First-principles data

Within r2SCAN+rVV10, a short-circuited WSi<sub>2</sub>(110)/wurtzite AlN(0001)/WSi<sub>2</sub>(110) capacitor (8 cation planes thick, tetragonal WSi2 strained to fit the film, abrupt single-domain model, polarized from bottom to top, with one N moved from the film's outermost layer into the electrode at the top interface, one per 75 Å², neutral cell, planes counted from the interface that the polarization points away from) (remark: not checked against measurements; an electrode reconstructed) is found to have a band shift due to the defect at cation plane 7, relative to E<sub>F</sub> of -0.09 eV and a band shift due to the defect at cation plane 8, relative to E<sub>F</sub> of -0.20 eV.

Within r2SCAN+rVV10, (0001)-oriented wurtzite AlN between short-circuited oxygen-terminated RuO<sub>2</sub>(101) electrodes (8 cation planes thick, rutile RuO2 strained to fit the film, single domain, polarized from bottom to top, with one N vacancy in the outermost layer at the bottom interface, one per 50 Å², neutral cell, planes counted from the interface that the polarization points away from) (remark: not checked against measurements; an electrode reconstructed; the defect may be spread over several sites) is found to have a band shift due to the defect at cation plane 7, relative to E<sub>F</sub> of -0.04 eV and a band shift due to the defect at cation plane 8, relative to E<sub>F</sub> of -0.01 eV.

Within r2SCAN+rVV10, a ferroelectric o-phase (Pca21) Hf<sub>0.5</sub>Zr<sub>0.5</sub>O<sub>2</sub> (001) layer between two grounded Mo (110) contacts (8 cation planes thick, ordered alloy, bcc Mo strained to fit the film, abrupt single-domain model, polarization counted from cubic fluorite, polarized from bottom to top, with one added H atom between cation planes 7 and 8 from the bottom, one per 79 Å², neutral cell, planes counted from the interface that the polarization points away from) (remark: not checked against measurements) is found to have a band shift due to the defect at cation plane 7, relative to E<sub>F</sub> of 0.26 eV and a band shift due to the defect at cation plane 8, relative to E<sub>F</sub> of 0.12 eV.

Within r2SCAN+rVV10, an MFM capacitor of o-phase (Pca21) Hf<sub>0.5</sub>Zr<sub>0.5</sub>O<sub>2</sub> (001) with its ZrN(001) top and bottom electrodes shorted (8 cation planes thick, ordered alloy, rock-salt ZrN strained to fit the film, abrupt single-domain model, polarization counted from cubic fluorite, polarized from bottom to top, with one O moved from the film's outermost layer into the electrode at the bottom interface, one per 53 Å², neutral cell, planes counted from the interface that the polarization points away from) (remark: not checked against measurements; the defect may be spread over several sites) is found to have a band shift due to the defect at cation plane 7, relative to E<sub>F</sub> of -0.07 eV and a band shift due to the defect at cation plane 8, relative to E<sub>F</sub> of -0.06 eV.

a shorted capacitor of polar (Pca21) Hf0.5Zr0.5O2 (001) between Ti-ended TiN(111) electrodes (8 cation planes thick, ordered alloy, rock-salt TiN strained to fit the film, abrupt single-domain model, polarization counted from cubic fluorite, polarized from bottom to top, with one O vacancy between cation planes 5 and 6 from the bottom, on a site that is threefold in the bulk, one per 79 Å², neutral cell, planes counted from the interface that the polarization points away from) was studied in r2SCAN+rVV10 (remark: not checked against measurements; the film became distorted at an interface), where its band shift due to the defect at cation plane 7, relative to E<sub>F</sub> equals 0.01 eV and its band shift due to the defect at cation plane 8, relative to E<sub>F</sub> equals 0.00 eV.